ωB97M-V/C-PCM//B3LYP-D4 run on the aqueous cleavage of the Si-Si bond of SiH(SiH3)(OH)-SiH3 (a cluster model of silicon) by HF2⁻, 3 further explicit waters, etchant at 1 mol/L, associative path (remark: this method missed its lab check) finished: Gibbs free energy of the product complex relative to the separated reactants at 25 °C = -103.8 kJ mol⁻¹
r²SCAN with semicore states run on amorphous In-Ga-Zn-O (In:Ga:Zn = 4:1:1), O atom (bonded to 2 In and 1 Ga at 1.85 to 2.17 Å), no defects, quench #4 (remark: such values missed their lab check; a learned potential made the glass) finished: NQCC C_Q for ¹⁷O = 5.10 MHz
r²SCAN+rVV10 run on formerly bare AlN(101̄0) after exchanging 3.2 N per nm² for Br at 3 Br per N, removal of one surface atom as AlBr3(g), 0.93 nm² surface cell (remark: not checked against measurements; a rebuilt layer, which a real surface needn't reach; an upper bound) finished: lowest removal energy found among the sites, with any ligands supplied by the surface = 2.92 eV
B3LYP-D4/C-PCM with no outer waters run on aqueous [Ba(C2H3O2)(H2O)7]⁺, distorted dodecahedral, singlet, ligand bound by 1 carboxyl O; ligand, in any protonation state: acetate finished: max. harmonic vib. freq. = 3850 1/cm
r²SCAN-D4//ωB97X-D3(BJ) run on reactant-side complex (gas-phase protolysis, RhCl(CO)₂ + HI → RhI(CO)₂ + HCl), multiplicity = 1 (remark: not checked against measurements) finished: enthalpy relative to the separated reactants at 298 K = -73.6 kJ mol⁻¹
transition-state theory on r²SCAN+rVV10 run on TiN (100), bare, MoO2Cl2 adsorbed on a full inhibitor layer of aniline (bound by aniline → C6H6N* + ½ H2; 4.5 per nm²), less one molecule per cell,, 1.78 nm² slab cell, gas phase at 10 Pa (remark: not checked against measurements; with estimated vibrations) finished: log10 of the fractional coverage of physisorbed or chemisorbed intact molecules in equilibrium with the gas at 400 °C, not counting reactions = 0.0
B2GP-PLYP-D3(BJ)//ωB97X-D3(BJ) run on gas-phase dissociative electron attachment e⁻ + BCl3(NHMe2) → BCl2(NHMe2)⁻ (as loosely held pieces) + Cl (remark: not checked against measurements) finished: thermochemical threshold at 0 K = 4.74 eV
r²SCAN run on gallium mononitride, point defect Ta(Ga), q = +2 finished: Ta displacement from the ideal lattice site = 0.03 Å
ωB97M-V//PBE0-D3(BJ) run on the gas-phase reaction MoHCl3 → MoCl2 + HCl (remark: not checked against measurements) finished: ΔH_298K for the reaction = 186.1 kJ mol⁻¹, reaction free energy at 298 K and 1 bar = 142 kJ mol⁻¹, reaction free energy at 500 K and 1 bar = 112 kJ mol⁻¹, reaction free energy at 700 K and 1 bar = 83 kJ mol⁻¹
G0W0 from r²SCAN + r²SCAN relaxation energies run on ceria (CeO2) (Fm-3m), interstitial Ru (remark: a lower state may be missing; less sure for a partly filled d or f shell; r2SCAN misplaces the host's 4f levels; a charge may not be stable; the host's gap may be too narrow; not converged with the cell's size; not checked against measurements) finished: (3+/2+) charge transition level above the VBM = 2.11 eV
r²SCAN run on wurtzite AlN with Zn on 16.7% of the cation sites and Si on 16.7% of the cation sites, stress-free, one quasi-random Al32Zn8Si8N48 cell, single domain (remark: the same calculation in r2SCAN+rVV10 missed its lab check) finished: piezoelectric charge constant d33 = 3.9 pm/V, piezoelectric charge constant d31 = -1.7 pm/V, piezoelectric charge constant d15 = -2.6 pm/V, effective thin-film piezoelectric constant d33,f, clamped in plane, along c = 2.95 pm/V
r²SCAN run on an extra N atom in amorphous Ta2N, in one cell, at the highest saddle of the easiest endless path, with nearby atoms Ta 1.99, Ta 2.13, Ta 2.17 Å away (remark: a learned potential made the glass) finished: net Bader charge of the nitrogen atom = -1.48 e, est. partial vol. of N = 6.1 Å³, maximum host-atom displacement (N atom) = 0.52 Å
optB86b-vdW on r²SCAN geometries run on cubic nickel monoaluminide (Pm3̄m, No. 221), point defect Zr(Al), chemical potentials bounded by the elemental phases or spontaneous vacancy formation, competing compounds not considered (remark: not checked against measurements) finished: heat of solution of bulk zirconium at the Ni-rich limit = -0.32 eV, heat of solution of bulk zirconium at the Al-rich limit = 0.74 eV
ωB97M-V//ωB97X-D3(BJ) run on gas-phase dissociative electron attachment e⁻ + SnMeCl3 → SnCl3 + CH3⁻ (remark: not checked against measurements) finished: thermochemical threshold at 0 K = 2.86 eV
CCSD(T)//PBE0-D3(BJ) run on the gas-phase reaction ZnH(SiH3) → Zn + SiH4 (remark: not checked against measurements) finished: ΔH_298K for the reaction = -2.0 kJ mol⁻¹
rev-vdW-DF2 run on AbbA BcA-stacked parallel SnSe₂-on-GaSe heterobilayer, stacking notation starts at the bottom, capitals mark anions, common in-plane lattice imposed on the layers (remark: not checked against measurements) finished: VBM energy with the top-side vacuum level set to zero = -5.921 eV, E_CBM w.r.t. the vacuum above the top surface = -5.421 eV
r²SCAN run on amorphous In-Ga-Zn-O (In:Ga:Zn = 4:2:3), O atom (bonded to 1 In, 1 Ga and 2 Zn; 3.14 Å from the defect) at an O vacancy (charge 0; the missing O was bonded to 2 In and 2 Ga; nearest metals Ga at 1.5 Å, Ga at 1.9 Å, In at 2.4 Å, In at 2.5 Å and Zn at 3.5 Å) (remark: such values missed their lab check; a learned potential made the glass; it may ionize in a larger cell) finished: NQCC C_Q for ¹⁷O = 4.04 MHz, η (EFG) = 0.34
PBEsol + Boltzmann transport with electron-phonon scattering run on D022 vanadium trialuminide (remark: the same calculation in r2SCAN missed its lab check) finished: electron-phonon resistivity at 295 K along [100] = 36.1 μΩ-cm, electron-phonon resistivity at 295 K along [001] = 25.3 μΩ-cm, resistivity due to phonon scattering at T = 295 K (1/σ_avg, with σ averaged over directions) = 31.6 μΩ-cm, λ_mfp at 295 K, from ρλ/ρe-ph = 21.9 nm
r²SCAN run on a-InGaZnO₄ obtained at a quenching rate of 270 K ps⁻¹, O atom (bonded to 1 In, 2 Ga and 1 Zn; 2.79 Å from the defect) at interstitial H (charge -1; as a hydroxyl; nearest metals Ga at 2.4 Å, In at 2.5 Å, Zn at 2.6 Å, In at 2.7 Å and Zn at 2.7 Å) (remark: not checked against measurements; a learned potential made the glass; it may ionize in a larger cell; metals trap two of the electrons, and in HSE06 such forms are almost never as stable as charge +1; includes a lasting rearrangement of the glass; without the cell's charged background, about 0.2 eV higher per unit of positive charge; with the core hole its sign may differ) finished: initial-state contribution to the O 1s binding energy shift from the average over O atoms in the defect-free film = 0.55 eV, ΔEB(O 1s, initial state) with respect to the same site in the defect-free cell = 0.26 eV
transition-state theory on HSE06-D3(BJ)//r²SCAN+rVV10 with a ωB97M-V cluster correction run on otherwise Cl-saturated Si(001)(2×1), reaction Si2H6(g) → SiH3* + SiH3* (dissociative adsorption) at the two atoms of one dimer (bare Si and bare Si), 2.36 nm² surface cell (remark: r2SCAN+rVV10 missed its lab check on barriers) finished: lg(k/s⁻¹), adsorbed state → TS, at 800 °C = 9.9, lg(k/s⁻¹), adsorbed state → TS, at 1000 °C = 10.2
RPBE//rev-vdW-DF2 run on surface reaction AlHBr_ads → AlH_ads + Br_ads on single-crystal Mo(110) (remark: this method puts whole depositions too far uphill; a bond is so stretched that an adsorbate may be little more than its pieces) finished: reaction energy for separately adsorbed reactants and products = -0.29 eV
LAK run on interstitial O atom in a symmetric Ru(0001)/amorphous HfO₂/Ru(0001) structure, 7.5 Å from the electrode's outermost atomic layer at interface 1, in the amorphous HfO₂, 10.5×10¹³ cm⁻² (remark: one site in one model; includes another atom's leaving its site; includes a wider rearrangement of the stack; a lone defect's would differ; far spins add noise; only one void was searched; not checked against measurements) finished: formation energy with the electron reservoir at the electrode Fermi level and O₂ molecules as the atomic reservoir = -3.48 eV
RPBE ΔSCF on r²SCAN+rVV10 geometries run on clean RuAl(110) slab, C atom (in CH3; bonded to 3 H, and to Al and 2 Ru of the surface; one of 2 alike) of reacted InMe3 (split into CH3In (on Al and Ru) and 2 × CH3 (on Al and Ru)), 1.00 nm⁻² coverage (remark: not checked against measurements; other products may be lower) finished: C 1s core-level shift (CLS) referenced to C with 3 H and one In as bonded neighbors in the free TMIn molecule, corrected by adding the work function of the adsorbate-free surface = -0.48 eV
r²SCAN run on amorphous indium-gallium oxide (1:1 In:Ga), In atom (with a share of the trapped electrons; neighbours O at 2.11, 2.19, 2.30 and 2.46 Å; nearest metal In at 2.93 Å; 3.68 Å from the defect) at interstitial H (charge -1; as a hydroxyl; nearest metals Ga at 2.3 Å, In at 2.5 Å, In at 2.7 Å, In at 2.7 Å and In at 2.9 Å) (remark: a learned potential made the glass; metals trap two of the electrons, and in HSE06 such forms are almost never as stable as charge +1) finished: increase in s-electron count within the atomic sphere relative to the same atom without the defect = 0.16